| compound | space group | functional | density of states within about 0.2 eV of the Fermi level [states/eV per atom] |
|---|---|---|---|
| CaRu2C2 | I4/mmm | HISS+SOC | 0.208 |